First-principles data

When tetragonal Ru-Rh-Pt compound RuRhPt6 in P4/mmm, No. 123 is calculated with TM, the DOS within ~0.4 eV of EF is 1.483 states/eV per atom.